crystal, symmetry, system, method, remark, result
rock salt strontium monotelluride, "Fm-3m, No. 225", H interstitial, r2SCAN+rVV10 with HSE06 band edges, further charges may be stable, (-1/+1) transition level above the valence band 1.21 eV; (-1/+1) transition level below the conduction band 1.23 eV
Ga2CuAgSe4, "I-4, No. 82", N at the Se position, r2SCAN with HSE06 band edges, -, acceptor ionization energy (-1/0) 0.05 eV; (-1/0) acceptor level below the conduction band 1.26 eV